DFT (PBE) run on Hg₃O₂Cl₂ in P2₁/c, (001) surface plane, 12.8 Å film (remark: doubtful: the cells may differ in a second way, such as a distortion that only some of them made, so their differences needn't come from the stated change) finished: EA = 6.00 eV